Computed values

HSE06 hybrid DFT gives Cl as an interstitial at the interface of Sc3Si5(11-20) on Si(001) (1.12×10¹⁴ per cm²) (remark: another sort of site lies lower; a lone dopant may differ; an idealized interface; the same calculation in r2SCAN failed its lab check) a Φ_Bn of 0.22 eV and a hole Schottky barrier height of 0.93 eV.

r2SCAN with HSE06 band edges gives the YH2/4H-SiC (0001) metal-semiconductor junction (remark: this method failed its lab check) an electron Schottky barrier of 1.06 eV and a hole Schottky barrier of 2.08 eV.

r2SCAN+rVV10 with HSE06 band edges gives NiAl (110)/SnO2 (101) (remark: the interface didn't stay intact) an electron Schottky barrier of -0.25 eV.

r2SCAN with HSE06 band edges predicts that the ScAl3/AlGaAs2 (001) metal-semiconductor junction (remark: this method failed its lab check) has an electron Schottky barrier of 0.54 eV and a hole Schottky barrier of 1.20 eV.

r2SCAN+rVV10 with HSE06 band edges predicts that SrBiO3 (10-1) covered by YSe (100) (remark: this method failed a lab check: a barrier's change between two metals on one substrate) has an electron Schottky barrier of -0.36 eV and a hole Schottky barrier of 1.45 eV.

r2SCAN with HSE06 band edges gives OsO2 on SiGe(110) (remark: this method failed its lab check) an electron Schottky barrier of 0.68 eV and a hole Schottky barrier of 0.36 eV.

HSE06 hybrid DFT gives the interface of CoSi2(001) on Si(001), sevenfold (remark: an idealized interface; the same calculation in r2SCAN failed its lab check) a Φ_Bn of 0.68 eV and a hole Schottky barrier height of 0.47 eV.

r2SCAN+rVV10 with HSE06 band edges predicts that P6222 TaGe2(10-10) on I-42d CuAlTe2(110) (remark: this method failed a lab check: a barrier's change between two metals on one substrate) has an electron Schottky barrier of 1.38 eV and a hole Schottky barrier of 0.73 eV.

r2SCAN+rVV10 with HSE06 band edges gives TeO3 (01-12) covered by Nb3Sn (110) (remark: this method failed a lab check: a barrier's change between two metals on one substrate) an electron Schottky barrier of -0.31 eV and a hole Schottky barrier of 3.46 eV.

r2SCAN with HSE06 band edges predicts that the YZn12/6H-SiC (000-1) metal-semiconductor junction (remark: this method failed its lab check) has an electron Schottky barrier of 2.51 eV and a hole Schottky barrier of 0.40 eV.

r2SCAN with HSE06 band edges gives the Ni4B3/AlN (10-10) metal-semiconductor junction (remark: this method failed its lab check) an electron Schottky barrier of 2.61 eV and a hole Schottky barrier of 3.00 eV.

r2SCAN+rVV10 with HSE06 band edges gives CuAlS2 (110) covered by CoSi2 (110) (remark: this method failed a lab check: a barrier's change between two metals on one substrate) an electron Schottky barrier of 1.79 eV and a hole Schottky barrier of 1.34 eV.

r2SCAN+rVV10 with HSE06 band edges predicts that Au(111) on HfO2(210) (polar orthorhombic hafnia structure) has an electron Schottky barrier of 3.37 eV. Experimentally, Au on HfO2 has a Schottky barrier for electrons of 3.7 eV (ALD film on (100) Si, internal photoemission).

r2SCAN+rVV10 with HSE06 band edges predicts that Mo (111)/single-layer ZrS3 (remark: the sheet didn't stay whole; this method failed a lab check: a barrier's change between two contacts, against spectra) has an electron Schottky barrier of 0.055 eV and a hole Schottky barrier of 1.969 eV.

r2SCAN+rVV10 with HSE06 band edges gives Ni (111)/BiOCl (001) an electron Schottky barrier of -0.07 eV.

r2SCAN+rVV10 with HSE06 band edges gives P63/mmc Nd(0001) on R-3m RbYS2(10-14) (remark: this method failed a lab check: a barrier's change between two metals on one substrate; 4f levels left out) an electron Schottky barrier of 0.28 eV and a hole Schottky barrier of 2.94 eV.